First-principles data

Calculations on a pair made of S replacing O and Ti replacing Hf in monoclinic hafnium oxide with HSE06 yield an association energy for S_O^{4+} + Ti_Hf^{0} ⇌ (S_O-Ti_Hf)^{4+} (positive = bound) of 1.57 eV, an association energy for S_O^{2+} + Ti_Hf^{0} ⇌ (S_O-Ti_Hf)^{2+} (positive = bound) of 0.75 eV, an association energy for S_O^{0} + Ti_Hf^{0} ⇌ (S_O-Ti_Hf)^{0} (positive = bound) of 0.76 eV, an association energy for S_O^{0} + Ti_Hf^{-} ⇌ (S_O-Ti_Hf)^{-} (positive = bound) of 0.68 eV and an association energy for S_O^{0} + Ti_Hf^{2-} ⇌ (S_O-Ti_Hf)^{2-} (positive = bound) of 0.76 eV.
Calculations on a disordered solid solution of (Ti0.25Nb0.75)2GaC in P63/mmc, No. 194 with r²SCAN yield a heat of formation of -0.68 eV per atom.